Calculated properties

Formula, Symmetry, Case, Functional, Remark, Net moment [μB/atom]
PtRuAgAl, I-4m2, on the lattice of TiRuAgAl, DFT (PBEsol), doubtful, 0.00
RhAg3, "P-6m2, no. 187", -, r2SCAN meta-GGA, doubtful, 0.11
TiF2, "Fm-3m, no. 225", -, r2SCAN+rVV10, -, 0.67
SnNiTi, "F-43m, no. 216", on the lattice of HfNiSn, SCAN, -, 0.00